DFT-r2SCAN run on Cs4OBr2 (I4/mmm) finished: formation energy = -1.63 eV/atom
DFT-r2SCAN run on beta-tin Ge (#141), ISPIN = 1 finished: formation energy = 0.36 eV/atom
DFT-PBEsol run on Mg3BN3 (#194) finished: formation energy = -0.90 eV/atom
r²SCAN+D4 run on MoO2Br2 (#9) finished: formation energy = -1.43 eV/atom [experimental value: MoO2Br2 (phase not stated): formation enthalpy = -150.4 kcal/mol (298 K)]
r²SCAN+rVV10 run on BiSb2Te3 (P-3m1) finished: formation energy = -0.16 eV/atom
DFT-HSE06 run on 3C-SiC (F-43m) finished: formation energy = -0.28 eV/atom [experimental value: formation enthalpy = -65.3 kJ/mol (cubic, beta, 298.15 K)]
DFT-r2SCAN run on Ag2MgGeO4 (#82) finished: formation energy = -1.48 eV/atom
DFT-r2SCAN run on Tb2NiIr (#11) finished: formation energy = -0.70 eV/atom